{"formula": "AgF8RbY2", "sg": "P21/m", "case": "2 + 2 superlattice", "xc": "SevenNet-l3i5+D3(BJ) (machine-learned potential)", "compression modulus [GPa]": 60}
{"formula": "ordered In0.75Al0.25P0.5Sb0.5", "sg": "Pmm2", "xc": "PET-OMAD-S (machine-learned potential)", "compression modulus [GPa]": 54}
{"formula": "ordered Sc0.5Al0.25Ga0.25N", "sg": "P4/mmm", "case": "1 + 1 superlattice", "xc": "SevenNet-0 (machine-learned potential)", "compression modulus [GPa]": 218}
{"formula": "CsLuSSe", "sg": "P2/m", "case": "1 + 1 superlattice", "xc": "SevenNet-l3i5 (machine-learned potential)", "compression modulus [GPa]": 39}